Calculated properties

ZnSe, P atom occupying a Se lattice site, tetrahedral Td center with net charge -1 by RPBE at r²SCAN's lattice => mean distance from P to 4 Zn neighbours (for the defect's P, 64-site cell, one k-point) 2.286 Å
zinc-blende ZnS (F-43m, cubic), P atom occupying a S lattice site, charge 0, D2d but nearly Td symmetry by r2SCAN meta-GGA (remark: the cell may be too small; may depend on the cell's size and k-points) => mean distance from P to 4 Zn neighbours (for the defect's P) 2.318 Å, net spin moment 1 μB